DFT results

According to r2SCAN+rVV10, the reaction O-SnBr3* + H2O → O-SnBr2(OH)* + HBr (co-reactant's ligand exchange; following O-H* + SnBr4 → O-SnBr3* + HBr; the grafted Sn is bonded to one O of the surface) on α-cristobalite SiO2(101) with 4.9 single silanols per nm² (1.63 nm² cell) has a length of the newly formed Sn–O bond in the product of 1.95 angstrom and a length of the newly formed H–O bond in the product of 0.98 angstrom.